DFT results

Q: What does PBEsol give for a twinned bicrystal of MnP-type NiSi with boron in the interstices of its (111) twin boundary (0.88 solutes per nm² of boundary) (remark: not checked against measurements)?
A: The minimum E_seg with respect to an equivalent bulk NiSi site (negative if bound) is -1.73 eV.